{"compound": "O9 Pb3 Sn1 Ti2", "space_group": "#8", "method": "MACE-MPA-0+D3(BJ) (machine-learned potential)", "lowest optical phonon frequency at Γ (imaginary shown as negative) [cm^-1]": -31.90}
{"compound": "ZnTe (zinc telluride)", "space_group": "#181", "system": "+1.5% biaxial strain in the (0001) plane", "method": "PBEsol", "lowest optical phonon frequency at Γ (imaginary shown as negative) [cm^-1]": 52.05}
{"compound": "HgP2", "space_group": "P43212", "method": "PBEsol", "lowest optical phonon frequency at Γ (imaginary shown as negative) [cm^-1]": 31.23}
{"compound": "Ge1 Ni1 Pd1 Si1", "space_group": "#6", "method": "PBEsol", "lowest optical phonon frequency at Γ (imaginary shown as negative) [cm^-1]": 112.2}